DFT results

Compound; Symmetry; System; Method; Remark; Result
orthorhombic Ir5Co3; Cmmm, No. 65; aluminum substituting for cobalt (next to 4 Co and 8 Ir), 1 out of 12; r2SCAN meta-GGA; -; "near-Fermi-level density of states (DOS, window half-width ≈ 0.4 eV) 1.074 states/eV per atom; spin polarisation near the Fermi level -11.44 %; total magnetization of the cell 27.09 Bohr magnetons; maximum local spin moment 2.041 Bohr magnetons"
orthorhombic TaW5Mo2; Pbam, No. 55; neutral tungsten-on-tantalum antisite defect, 32-atom supercell; HSE06 hybrid DFT; -; near-Fermi-level density of states (DOS, window half-width ≈ 0.4 eV) 0.339 states/eV per atom
Sr5Sn2; -; (001) film, about 8 Å thick, with Pb for the outermost Sn; HSE06 hybrid DFT; -; ionization potential (IP) 3.04 eV
cubic strontium titanate; Pm-3m, No. 221; bromine substituting for oxygen, 1 out of 24; DFT (PBEsol); -; substitutional energy 5.66 eV
tetragonal CeCo2P2; I4/mmm, No. 139; neutral cerium-site vacancy, vs. pure elements, 25 atoms/cell; PET-OMat-S (machine-learned potential); -; formation energy E_f 3.69 eV
monoclinic InAt3; C2/m, No. 12; 2D sheet, 2 ML; r2SCAN+SOC; -; CBM depth below vacuum 4.17 eV
CuAl2-type Ta2Ni; -; arsenic substituting for nickel, 1 out of 8; HSE06 hybrid DFT; -; near-Fermi-level density of states (DOS, window half-width ≈ 0.4 eV) 0.596 states/eV per atom
Bi2Sb4SeTe8; P3m1; neutral Bi-on-Sb antisite (site 2 of 4), 45-atom cell, from the pure elements; r2SCAN+D3(BJ); -; formation energy E_f -0.45 eV
monoclinic americium(II) iodide; P21/c, No. 14; (001) facet, film thickness 11.4 Å; HSE06 hybrid DFT; -; ionization potential (IP) 4.58 eV
rhombohedral LiTl2TiCl6; R-3, No. 148; -; DFT-LDA; -; "near-Fermi-level density of states (DOS, window half-width ≈ 0.2 eV) 0.699 states/eV per atom; spin polarisation near the Fermi level 100 %; maximum local spin moment 0.773 Bohr magnetons"
monoclinic ordered Ga0.625Al0.375As0.25Sb0.75; Pm, No. 6; neutral aluminum-site vacancy (next to 4 Sb), vs. pure elements, 32 atoms/cell; DFT-LDA; doubtful: it includes the strain energy of another functional's geometry; formation energy E_f 2.30 eV
monoclinic AgIBr2; C2/m, No. 12; (100) facet, film thickness 3.7 Å; DFT-LDA; -; CBM depth below vacuum 4.89 eV
hexagonal Ti4SiC2As; P-6m2, No. 187; neutral silicon-site vacancy, vs. pure elements, 32 atoms/cell; r2SCAN meta-GGA; -; formation energy E_f 2.13 eV
TlO3Cl; R3m; (11-20) surface, 11.9 Å film; r2SCAN meta-GGA; -; calculated direct band gap 4.888 eV
B-vanadium pentoxide; C2/c, No. 15; nickel substituting for vanadium, 1 out of 8; DFT (PBEsol); -; "total magnetization of the cell 1 Bohr magnetons; maximum local spin moment 0.637 Bohr magnetons"
cubic titanium carbide; -; germanium substituting for carbon, 1 out of 27; DFT (PBEsol); -; near-Fermi-level density of states (DOS, window half-width ≈ 0.4 eV) 0.179 states/eV per atom